First-principles data

Pt2O3 in Cmc21 by r2SCAN meta-GGA → ρ 12.88 g/cm^3, decomposition energy (negative if stable) 59 meV per atom, cohesive energy of the solid 4.51 eV/atom, DOS(E$_{F}$) 0.11 per eV per atom
Hf$_{2}$V$_{5}$Ni$_{3}$ in R$\bar{3}$m by r2SCAN meta-GGA → net spin moment 0.00 Bohr magnetons per atom
FeInHf2O6 in Ibca by r2SCAN+U → formation energy per atom -2.75 eV/atom
RbBeSb in P2$_{1}$3 by r2SCAN meta-GGA → atomic volume 28.8 Å³/atom